DFT results

HfSnO4 in P21/c, (001) surface, 5.4 Å film by PBE -> avg. NN distance rNN 1.981 angstrom, film thickness t from the outermost nuclear positions 4.331 angstrom, shortest interatomic contact 1.950 angstrom